Task: estimate the optB88-vdW result for O in No. 63.
Answer: lowest optical-branch frequency at the BZ center (negative for an imaginary mode) 113.8 cm^-1

Task: estimate the PET-OMAD-S (machine-learned potential) result for Y2NBi in No. 129 (+1% equibiaxial strain in (110)).
Answer: lowest optical-branch frequency at the BZ center (negative for an imaginary mode) 48.82 cm^-1

Task: estimate the EAM (force field) result for Ta3Pd2 in No. 139 (+1% equibiaxial strain in (001)).
Answer: lowest optical-branch frequency at the BZ center (negative for an imaginary mode) 87.74 cm^-1

Q: What does PET-OMat-S (machine-learned potential) give for TaNb5 in No. 65?
A: The lowest optical-branch frequency at the BZ center (negative for an imaginary mode) is 108.1 cm^-1.

Q: What does GGA-PBEsol give for A15 Mo3Si?
A: The lowest optical-branch frequency at the BZ center (negative for an imaginary mode) is 146.3 cm^-1.

Task: estimate the HSE result for ordered Zr0.5Ti0.5Ta2Mo3 in No. 12.
Answer: lowest optical-branch frequency at the BZ center (negative for an imaginary mode) 101.4 cm^-1

Q: What does PET-OMat-S+D3(BJ) (machine-learned potential) give for AlVO4 in No. 216?
A: The lowest optical-branch frequency at the BZ center (negative for an imaginary mode) is 47.43 cm^-1.

Task: estimate the r²SCAN result for CdHg5Se2Te4 in Cm (at 1 GPa).
Answer: lowest optical-branch frequency at the BZ center (negative for an imaginary mode) 15.75 cm^-1

Q: What does PET-OMat-S (machine-learned potential) give for WMoVC3 in P-6?
A: The lowest optical-branch frequency at the BZ center (negative for an imaginary mode) is 206.6 cm^-1.

Task: estimate the SevenNet-0+D3(BJ) (machine-learned potential) result for RbGaSbH in No. 156.
Answer: lowest optical-branch frequency at the BZ center (negative for an imaginary mode) 59.22 cm^-1

Task: estimate the r2SCAN+D3(BJ)-ATM result for RbLiGeF6 in No. 149.
Answer: lowest optical-branch frequency at the BZ center (negative for an imaginary mode) 67.36 cm^-1, mean high-frequency relative permittivity 1.876, isotropically averaged refractive index n(λ → ∞) 1.370 and birefringence Δn (ne − no) -0.003

Q: What does HSE give for NiAuAl2 in P3m1?
A: The lowest optical-branch frequency at the BZ center (negative for an imaginary mode) is 71.37 cm^-1.

Q: What does GGA-PBEsol give for Ta2ZrC2Si in No. 107?
A: The lowest optical-branch frequency at the BZ center (negative for an imaginary mode) is 69.67 cm^-1.

Task: estimate the r²SCAN result for t-LaNbO4.
Answer: lowest optical-branch frequency at the BZ center (negative for an imaginary mode) 87.69 cm^-1, mean high-frequency relative permittivity 4.328, isotropically averaged refractive index n(λ → ∞) 2.080 and birefringence Δn (ne − no) -0.049
Measurements on LaNbO4 (C2/c) find a refractive index of 2.2 (at 589 nm, greatest principal value).

Q: What does LDA give for ordered Si0.5Ge0.5 in No. 186?
A: The lowest optical-branch frequency at the BZ center (negative for an imaginary mode) is 61.23 cm^-1.

Task: estimate the GGA-PBEsol result for Al5N2PAs2 in R3m (at 2 GPa).
Answer: lowest optical-branch frequency at the BZ center (negative for an imaginary mode) 48.59 cm^-1

Task: estimate the Stillinger-Weber (force field) result for Cd4Hg2STe5 in P3m1 (-2% biaxial strain in the (0001) plane).
Answer: lowest optical-branch frequency at the BZ center (negative for an imaginary mode) 23.31 cm^-1

Q: What does GGA-PBEsol give for ZrV2TaN4 in No. 10 (remark: doubtful: the run may have ended in a false, metastable or unconverged electronic or spin state)?
A: The lowest optical-branch frequency at the BZ center (negative for an imaginary mode) is -138.8 cm^-1.

Task: estimate the r²SCAN result for BaCaNi in P21/m.
Answer: lowest optical-branch frequency at the BZ center (negative for an imaginary mode) 45.76 cm^-1

Q: What does CAM-B3LYP give for RbCaH2F in No. 123?
A: The lowest optical-branch frequency at the BZ center (negative for an imaginary mode) is 64.74 cm^-1.

Q: What does HSE give for Hf2Ti2O in P4/mmm (-1% uniaxial strain along [110])?
A: The lowest optical-branch frequency at the BZ center (negative for an imaginary mode) is 128.9 cm^-1.

Q: What does r²SCAN give for ordered RbMg0.5Cd0.5As in No. 115?
A: The lowest optical-branch frequency at the BZ center (negative for an imaginary mode) is 68.67 cm^-1, the Tr(κL)/3 at 300 K is 2.431 W/(m K), the phonon thermal conductivity κph in the plane normal to c at 300 K is 3.130 W/(m K), the c-axis lattice thermal conductivity at 300 K is 1.034 W/(m K) and the κl,avg (300 K, no isotope scattering) is 2.449 W/(m K).

Q: What does r²SCAN give for CaLaNi2Si4 in No. 38 (at 4 GPa)?
A: The lowest optical-branch frequency at the BZ center (negative for an imaginary mode) is 120.6 cm^-1.

Q: What does HSE give for K3MgCdBiO6 in C2 (on the lattice of K3MgCoBiO6)?
A: The lowest optical-branch frequency at the BZ center (negative for an imaginary mode) is 98.96 cm^-1.

Task: estimate the HISS result for Mg3Nb2O8 in No. 12.
Answer: lowest optical-branch frequency at the BZ center (negative for an imaginary mode) 128.1 cm^-1

Q: What does GGA-PBEsol give for ordered Mg3In0.5Al0.5 in No. 123?
A: The lowest optical-branch frequency at the BZ center (negative for an imaginary mode) is 89.72 cm^-1, the phonon-limited in-plane resistivity ρab at 300 K is 5.852 μΩ cm, the 300 K lattice-scattering resistivity along c is 6.272 μΩ cm, the electron-phonon coupling constant λ is 0.364 and the mean free path le of conduction electrons at 300 K is 15.76 nm.

Q: What does HSE give for SrIn4 in I4/mmm?
A: The lowest optical-branch frequency at the BZ center (negative for an imaginary mode) is -33.48 cm^-1.

Task: estimate the GGA-PBEsol result for BaRhIrGa2 in I-4m2.
Answer: lowest optical-branch frequency at the BZ center (negative for an imaginary mode) 91.48 cm^-1, phonon-limited in-plane resistivity ρab at 300 K 33.15 μΩ cm, 300 K lattice-scattering resistivity along c 38.79 μΩ cm, electron-phonon coupling constant λ 0.231 and mean free path le of conduction electrons at 300 K 12.03 nm

Task: estimate the r²SCAN result for GaAlO3 in No. 11 (cell parameters taken from ScAlO3).
Answer: lowest optical-branch frequency at the BZ center (negative for an imaginary mode) 99.71 cm^-1

Task: estimate the r²SCAN result for Ga2AlP3 in No. 156 (cell parameters taken from Ga2AlAs3).
Answer: lowest optical-branch frequency at the BZ center (negative for an imaginary mode) 53.70 cm^-1

Task: estimate the GGA-PBEsol result for ZnGa4P4S in No. 160 (+1.5% equibiaxial strain in (11-20)).
Answer: lowest optical-branch frequency at the BZ center (negative for an imaginary mode) 54.76 cm^-1, mean high-frequency relative permittivity 9.847 and isotropically averaged refractive index n(λ → ∞) 3.138

Task: estimate the BLYP result for YPt2Al3 in No. 191.
Answer: lowest optical-branch frequency at the BZ center (negative for an imaginary mode) 81.90 cm^-1